transition-state theory on rev-vdW-DF2//r²SCAN+rVV10 predicts that the reaction MoO2Cl2 → MoOCl2* + O* at a full inhibitor layer of bis(dimethylamino)dimethylsilane (bound by SiMe2(NMe2)2 → SiC6H17N2* + ½ H2; 1.9 per nm²) on bare Ru(0001) (1.57 nm² cell, gas at 10 Pa) (remark: not checked against measurements; from a constrained structure, not a true saddle; the adsorbed precursor is ionized, so this holds only at about one per cell; the inhibitors move aside, over an unknown barrier; the rate leaves out the wait in a deeper state, so may be far too fast; the top may be a constrained point on the way into the layer; with estimated vibrations) has a log k (base 10, k in s⁻¹) for the surface reaction from the adsorbed state at 400 °C of 10.4.